Computed values

MACE-MPA-0+D3(BJ) (machine-learned potential) gives Sc2SiGeSe6 in R3 (-4.5% biaxial strain in the (0001) plane, other dimensions held) a lowest zone-center optical phonon frequency (negative if imaginary) of 90.49 cm⁻¹.

PET-OMAD-S (machine-learned potential) gives AgZnInS3 in Cm a lowest zone-center optical phonon frequency (negative if imaginary) of 42.66 cm⁻¹.

PBEsol gives Co2LuLaSi2 in Imma (+2.4% uniaxial strain along [100]) a lowest zone-center optical phonon frequency (negative if imaginary) of 92.06 cm⁻¹.

MACE-MPA-0 (machine-learned potential) gives ZnHfMg in P4/nmm (remark: doubtful: it relaxed to a cell whose proportions differ from the given one's by over 8%) a lowest zone-center optical phonon frequency (negative if imaginary) of 76.61 cm⁻¹.

GFN1-xTB (tight binding) predicts that AlGa4InP6 in P3m1 has a lowest zone-center optical phonon frequency (negative if imaginary) of 38.91 cm⁻¹.

PBEsol gives CdPd2Cu in Fm-3m a lowest zone-center optical phonon frequency (negative if imaginary) of 144.1 cm⁻¹.

PBEsol predicts that nickel monogermanide in P63/mmc (on the lattice of NiSn) has a lowest zone-center optical phonon frequency (negative if imaginary) of 84.88 cm⁻¹.

PET-OMat-S (machine-learned potential) gives Al2Cs2P2S in C2/m (+2% biaxial strain in the (001) plane, other dimensions held) a lowest zone-center optical phonon frequency (negative if imaginary) of 42.98 cm⁻¹.